DFT results

| Compound | Case | observed | Method | EA [eV] |
|---|---|---|---|---|
| B3 AlAs (110) | 10.0-Å-thick slab | AlAs (zincblende, F-43m): electron affinity 3.5 eV (298 K) | vdW-DF | 4.14 |